Simulation summary

- Sr2La2O5 (Cmce), (001) surface, 13.6 Å film: HSE06 computed smallest direct gap 3.776 eV
- monoclinic ordered Sn0.25Ge0.75S0.5Te0.375Se0.125 (Cm): r2SCAN (remark: doubtful: it includes the strain energy of another functional's geometry) formation enthalpy -0.13 eV atom⁻¹
- rhombohedral NaTbS2(11-20) (R-3m), 4.0 Å thick: r2SCAN maximum spin magnetic moment on a single atom 5.945 Bohr magnetons
- tetragonal Zr4AuAs (P4/mcc): r2SCAN+SOC computed band-gap energy 0.00 eV